Computed values

formula & case & theory & remark & result \\
\hline
Si(110)/SiO$_2$/HfO$_2$ stack on the silicon substrate & interface 1, the upper (110) face of Si against SiO2 & HISS & one small model of the interface; the same calculation in HSE06 missed its lab check & ΔE$_V$ = E$_V$(Si) − E$_V$(a-SiO$_2$) 4.04 eV; conduction band minimum of amorphous SiO$_2$ relative to the Si conduction band minimum 3.09 eV \\
stack of SiO2 on Si(110) (model 2) & int. 1 & DFT (r2SCAN) & one small model of the interface; the same calculation in HSE06 missed its lab check & ΔE$_V$ = E$_V$(Si) − E$_V$(a-SiO$_2$) 3.02 eV; conduction band minimum of amorphous SiO$_2$ relative to the Si conduction band minimum 2.59 eV \\
stack of orthorhombic Hf0.5Zr0.5O2(100) on amorphous Al2O3 & int. 2 & TASK & one small model of the interface; the same calculation in HSE06 missed its lab check & valence band offset (VBM of orthorhombic Hf0.5Zr0.5O2 less that of amorphous Al2O3) -0.56 eV; conduction band offset (CBM of amorphous Al2O3 less that of orthorhombic Hf0.5Zr0.5O2) 1.48 eV \\
Ge(110) substrate with a GeO$_2$ overlayer & int. 2 & DFT (r2SCAN) & one small model of the interface; the same calculation in HSE06 missed its lab check & ΔE$_V$ = E$_V$(Ge) − E$_V$(a-GeO$_2$) 2.74 eV; conduction band minimum of amorphous GeO$_2$ relative to the Ge conduction band minimum 0.93 eV \\
Ge(001) substrate with a SiO$_2$ overlayer & int. 2 & HISS & one small model of the interface; the same calculation in HSE06 missed its lab check & ΔE$_V$ = E$_V$(Ge) − E$_V$(a-SiO$_2$) 4.27 eV; conduction band minimum of amorphous SiO$_2$ relative to the Ge conduction band minimum 3.34 eV \\
stack of h-BN on monolayer MoS2 & int. 2 & TASK & the same calculation in HSE06 missed its lab check & valence band offset (VBM of monolayer MoS2 less that of h-BN) 0.23 eV; conduction band offset (CBM of h-BN less that of monolayer MoS2) 3.89 eV \\
ML SnSe$_2$/ML In$_2$S$_3$ vdW heterostructure (In$_2$S$_3$ in the polar α-In$_2$Se$_3$ phase) & 1×1 on 1×1, polar layer lattice-matched by strain and polarized toward SnSe$_2$, contact on its tetrahedral side & optB86b-vdW & not checked against measurements & VBO (SnSe$_2$ − polar layer) -0.454 eV; SnSe$_2$ VB edge position relative to E$_{vac}$ below the polar layer -7.543 eV; conduction band minimum of SnSe$_2$ relative to the vacuum level below the polar layer -6.805 eV \\
stack of amorphous HfO2 on monolayer MoS2 & int. 2 & TASK & one small model of the interface; the same calculation in HSE06 missed its lab check & valence band offset (VBM of monolayer MoS2 less that of amorphous HfO2) 0.42 eV; conduction band offset (CBM of amorphous HfO2 less that of monolayer MoS2) 3.14 eV \\
heterostructure of monolayer WS$_2$ on polar monolayer CuBiP$_2$S$_6$ & 2×2 on 1×1 supercell, polar layer strained to match, polarization pointing away from WS$_2$, which sits on the Cu-free side & optB86b-vdW & not checked against measurements & VBO (WS$_2$ − polar layer) 0.507 eV; WS$_2$ VB edge position relative to E$_{vac}$ below the polar layer -5.579 eV; CB offset of WS$_2$ measured from the polar layer's CB edge 0.389 eV; conduction band minimum of WS$_2$ relative to the vacuum level below the polar layer -3.688 eV \\
stack of SiO2 on Si3N4 & int. 2 & DFT (r2SCAN) & one small model of the interface; the same calculation in HSE06 missed its lab check & valence band offset, VBM of amorphous Si$_3$N$_4$ minus VBM of amorphous SiO$_2$ 2.10 eV; conduction band minimum of amorphous SiO$_2$ relative to the conduction band minimum of amorphous Si$_3$N$_4$ 0.71 eV \\
a stack of Al2O3 on Al0.25Ga0.75N(0001) & interface 2, the N face, (000-1), of Al0.25Ga0.75N against Al2O3 & hybrid DFT (HSE06) & one small model of the interface; this method missed its lab check & height of the Al$_{0.25}$Ga$_{0.75}$N valence band maximum above that of amorphous Al$_2$O$_3$ 1.03 eV; conduction band edge offset between Al$_{0.25}$Ga$_{0.75}$N and amorphous Al$_2$O$_3$ (positive when the Al$_{0.25}$Ga$_{0.75}$N edge is lower) 0.70 eV \\
Al$_{0.25}$Ga$_{0.75}$As grown pseudomorphically on GaAs(001) & int. 2 & HISS & the alloy is an ordered stand-in; the same calculation in HSE06 missed its lab check & valence band offset (VBM of GaAs less that of Al0.25Ga0.75As) 0.15 eV \\
a stack of amorphous Hf0.5Zr0.5O2 on amorphous SiO2 & interface 1 & HISS & one small model of the interface; the same calculation in HSE06 missed its lab check & valence band offset, VBM of amorphous Hf$_{0.5}$Zr$_{0.5}$O$_2$ minus VBM of amorphous SiO$_2$ 0.89 eV; conduction band minimum of amorphous SiO$_2$ relative to the conduction band minimum of amorphous Hf$_{0.5}$Zr$_{0.5}$O$_2$ 1.55 eV \\
stack of amorphous SiO2 on β-Ga2O3(-201) & int. 2 & hybrid DFT (HSE06) & one small model of the interface; this method missed its lab check & valence band offset (VBM of β-Ga2O3 less that of amorphous SiO2) 0.36 eV; conduction band offset (CBM of amorphous SiO2 less that of β-Ga2O3) 2.92 eV \\
thin-film stack with amorphous La$_2$O$_3$ over amorphous SiO$_2$ & int. 1 & HISS & one small model of the interface; the same calculation in HSE06 missed its lab check & valence band offset, VBM of amorphous La$_2$O$_3$ minus VBM of amorphous SiO$_2$ 2.33 eV; conduction band minimum of amorphous SiO$_2$ relative to the conduction band minimum of amorphous La$_2$O$_3$ 0.86 eV \\
ML PtSe$_2$/ML Ga$_2$S$_3$ vdW heterostructure (Ga$_2$S$_3$ in the polar α-In$_2$Se$_3$ phase) & (1×1)/(1×1) heterostructure, polar layer lattice-matched by strain and polarized away from the PtSe$_2$ on its six-coordinate side & r2SCAN+rVV10 & not checked against measurements & VBO (PtSe$_2$ − polar layer) 1.405 eV; PtSe$_2$ VB edge position relative to E$_{vac}$ below the polar layer -4.424 eV; CB offset of PtSe$_2$ measured from the polar layer's CB edge 0.974 eV; conduction band minimum of PtSe$_2$ relative to the vacuum level below the polar layer -2.764 eV \\
stack of monoclinic HfO2(001) on amorphous SiO2 & int. 2 & TASK & one small model of the interface; the same calculation in HSE06 missed its lab check & valence band offset (VBM of monoclinic HfO2 less that of amorphous SiO2) 0.54 eV; conduction band offset (CBM of amorphous SiO2 less that of monoclinic HfO2) 2.44 eV \\
a stack of Si3N4 on GaN(1-100) & interface 1 & TASK & one small model of the interface; the same calculation in HSE06 missed its lab check & height of the GaN valence band maximum above that of amorphous Si$_3$N$_4$ -0.77 eV; conduction band edge offset between GaN and amorphous Si$_3$N$_4$ (positive when the GaN edge is lower) 2.17 eV \\
stack of Al2O3 on In-terminated InP(001) & interface 1, the upper cation-terminated (001) face of InP against Al2O3 & TASK & one small model of the interface; the same calculation in HSE06 missed its lab check & height of the InP valence band maximum above that of amorphous Al$_2$O$_3$ 1.25 eV; conduction band edge offset between InP and amorphous Al$_2$O$_3$ (positive when the InP edge is lower) 3.09 eV \\
ML ZrS$_2$/ML Ga$_2$Se$_3$ vdW heterostructure (Ga$_2$Se$_3$ in the polar α-In$_2$Se$_3$ phase) & (1×1)/(1×1) heterostructure, polar layer lattice-matched by strain and polarized away from the ZrS$_2$ on its six-coordinate side & optB86b-vdW & not checked against measurements & VBO (ZrS$_2$ − polar layer) -0.725 eV; ZrS$_2$ VB edge position relative to E$_{vac}$ below the polar layer -5.335 eV; CB offset of ZrS$_2$ measured from the polar layer's CB edge -0.573 eV; conduction band minimum of ZrS$_2$ relative to the vacuum level below the polar layer -4.240 eV \\
thin-film stack with amorphous HfO$_2$ over amorphous InGaZnO$_4$ & int. 1 & HISS & one small model of the interface; the same calculation in HSE06 missed its lab check & valence band offset, VBM of amorphous InGaZnO$_4$ minus VBM of amorphous HfO$_2$ -0.29 eV; conduction band minimum of amorphous HfO$_2$ relative to the conduction band minimum of amorphous InGaZnO$_4$ 3.09 eV \\
Al$_{0.25}$Ga$_{0.75}$N grown pseudomorphically on GaN(0001) & GaN/Al$_{0.25}$Ga$_{0.75}$N interface no. 2, GaN (000$\bar{1}$) N-face & hybrid DFT (HSE06) & the alloy is an ordered stand-in; this method missed its lab check & valence band offset (VBM of GaN less that of Al0.25Ga0.75N) 0.21 eV \\
In$_{0.5}$Al$_{0.5}$As grown pseudomorphically on In$_{0.5}$Ga$_{0.5}$As(001) & int. 2 & hybrid DFT (HSE06) & the alloy is an ordered stand-in; this method missed its lab check & valence band offset (VBM of In0.5Ga0.5As less that of In0.5Al0.5As) 0.22 eV \\
a stack of h-BN on monolayer WSe2 & interface 2 & HSE06+D3(BJ) & this method missed its lab check & valence band offset (VBM of monolayer WSe2 less that of h-BN) 1.50 eV; conduction band offset (CBM of h-BN less that of monolayer WSe2) 2.28 eV \\
monolayer BN on a polar monolayer of CuInP2Se6 & √7×√7 on 1×1 cells, rotated by 19°, the polar layer strained to fit, the polar layer's dipole away from BN, which lies on its side without the Cu & rev-vdW-DF2 with spin-orbit coupling & not checked against measurements & VBO (BN − polar layer) -0.155 eV; BN VB edge position relative to E$_{vac}$ below the polar layer -5.877 eV \\